Simulation summary

- freestanding ZrO2 membrane with (100) faces and 6 cation layers, derived from the polar oIII polymorph (Pca2_1), polar axis along c, 1×2 cell, no passivation, 2 Zr replaced by Nd with 1 vacant O site(s) per 51 Å² cell, dopants in the middle layers: r²SCAN on r²SCAN+rVV10 geometries (remark: not checked against measurements; the doped film is only metastable) E_sol(Nd), hexagonal Nd2O3 consumed, monoclinic ZrO2 released 0.711 eV per Nd, magnitude of the change in the vacuum-level step ΔE_vac due to doping 0.41 eV